Calculated properties

BiCa2K2As in P4mm | HSE06 hybrid DFT (remark: doubtful: it includes the strain energy of another functional's geometry) | mixing energy relative to KCaAs and KCaBi in the P4/nmm structure 14.20 meV atom⁻¹